Benchmark for half-Heusler NaZnAs

Lattice constant a
- calculated, r2SCAN: 6.253 Å
- experiment: 5.912 Å (cubic fluorite-like)